DFT results

Within PBEsol on HSE06 geometries, a Fe-for-Ga substitution in wurtzite gallium(III) nitride (charge -1, spin 2, about Cs symmetry, nucleus: Ga with 4 N at 1.90 to 1.97 Å, 3.18 Å from the atom with the most spin) (remark: not a gapped ground state in this method) is found to have a ⁶⁹Ga nuclear quadrupole coupling eQV_zz/h of -11.6 MHz and an integrated spin magnetization in the atom's Voronoi volume of 0.008 electrons. Ir on Ga's site in InGaZnO4 [P2/m] (Ga and Zn ordered in rows, charge +1, spin 1/2, about Cs symmetry, nucleus: Ga with 5 O at 1.85 to 2.20 Å, 3.43 Å from the atom with the most spin, mean of 2 alike) was studied in HSE06 hybrid DFT, where its ⁶⁹Ga nuclear quadrupole coupling eQV_zz/h equals -14.2 MHz, its EFG asymmetry parameter η equals 0.80, its integrated spin magnetization in the atom's Voronoi volume equals 0.012 electrons, its atomic s spin population ρ_s (PAW sphere) equals 0.005 electrons, its p contribution to the site's PAW-sphere spin magnetisation equals 0.008 electrons and its d-orbital spin population in the atom's PAW sphere equals 0.003 electrons. Within DD-PBE0 on HSE06 geometries, a vacancy of Ga next to interstitial H in beta-Ga2O3 [C2/m] (charge -1, spin 1/2, on the Ga site with 4 O at a mean 1.84 Å, about Cs symmetry, nucleus: Ga with 6 O at 1.95 to 2.05 Å, part of the defect, 3.66 Å from the atom with the most spin) is found to have a ⁶⁹Ga nuclear quadrupole coupling eQV_zz/h of 18.7 MHz and an integrated spin magnetization in the atom's Voronoi volume of 0.000 electrons.